First-principles data

Q: What does r2SCAN+SOC give for the scandium titanium boride ScTiB₄ (space group #71)?
A: The formation energy from the elements is -1.00 eV atom⁻¹.

Q: What does HSE06 give for intermetallic Co₅Al₂In (space group #139) (remark: doubtful)?
A: The formation energy from the elements is -0.26 eV atom⁻¹.

Task: estimate the MS2 result for Sr2AgGa3 (space group P-6m2) (remark: doubtful: it includes the strain energy of another functional's geometry).
Answer: formation energy from the elements -0.40 eV atom⁻¹

Task: estimate the AM05 result for MgRbSbCl₆ (space group #149).
Answer: formation energy from the elements -1.43 eV atom⁻¹

Task: estimate the RPA@r2SCAN result for CdB2GeO6 (space group R-3).
Answer: formation energy from the elements -2.17 eV atom⁻¹

Task: estimate the r2SCAN result for the indium bismuth oxide InBiO₄ (space group #15).
Answer: formation energy from the elements -1.25 eV atom⁻¹

Task: estimate the PBEsol result for intermetallic Ti₄Ag₃Hg (space group #139).
Answer: formation energy from the elements 0.00 eV atom⁻¹

Task: estimate the vdW-DF-C09 result for Mo₂TiSiC₄ (space group #156) (remark: doubtful: it includes the strain energy of another functional's geometry).
Answer: formation energy from the elements 0.16 eV atom⁻¹

Q: What does r2SCAN give for the barium lanthanum indium nitride BaLa₂InN (space group #123)?
A: The formation energy from the elements is -0.83 eV atom⁻¹.

Q: What does HSE06 give for In₂B₄As₃N₃ (space group #156)?
A: The formation energy from the elements is -0.06 eV atom⁻¹.

Task: estimate the N12 result for ordered Ba₁.₅Sr₀.₅Ag₂Se₃ (space group #8).
Answer: formation energy from the elements -1.09 eV atom⁻¹

Task: estimate the PET-OMat-S (machine-learned potential) result for the barium strontium zinc silicide BaSrZnSi (space group #160).
Answer: formation energy from the elements -0.30 eV atom⁻¹

Q: What does HSE06 give for the beryllium cadmium selenide BeCdSe₂ (space group #26) (remark: doubtful: it includes the strain energy of another functional's geometry)?
A: The formation energy from the elements is -0.79 eV atom⁻¹.

Q: What does vdW-DF2 give for BaZnAuGa2 (space group Imm2)?
A: The formation energy from the elements is -0.54 eV atom⁻¹.

Task: estimate the HSE06 result for LaAg2Zn (space group R-3m).
Answer: formation energy from the elements -0.25 eV atom⁻¹

Task: estimate the HSE06 result for Au3N (space group Pm-3m).
Answer: formation energy from the elements 0.87 eV atom⁻¹

Task: estimate the LDA result for Ba2Cu2HfSe5 (space group C2/m) (remark: doubtful: it includes the strain energy of another functional's geometry).
Answer: formation energy from the elements -1.30 eV atom⁻¹

Q: What does HSE06 give for lutetium orthotantalate (space group #36)?
A: The formation energy from the elements is -3.30 eV atom⁻¹.

Task: estimate the PBEsol result for In₄PN₂Sb (space group #115).
Answer: formation energy from the elements 0.16 eV atom⁻¹

Q: What does PBEsol give for LiCuIn2Te2Se2 (space group Fmm2)?
A: The formation energy from the elements is -0.49 eV atom⁻¹.

Task: estimate the HSE06 result for ZnLaPN (space group #160).
Answer: formation energy from the elements -0.68 eV atom⁻¹

Q: What does vdW-DF-C09 give for ordered ZrTa₀.₅Nb₂.₅S₆ (space group #1) (remark: doubtful: it includes the strain energy of another functional's geometry)?
A: The formation energy from the elements is -1.42 eV atom⁻¹.

Task: estimate the mBEEF result for ordered AgBSe₀.₅Te₁.₅ (space group #5) (remark: doubtful: it includes the strain energy of another functional's geometry).
Answer: formation energy from the elements 0.06 eV atom⁻¹

Q: What does r2SCAN+SOC give for La2Ru4ZnGe3 (space group P-4m2)?
A: The formation energy from the elements is -0.54 eV atom⁻¹.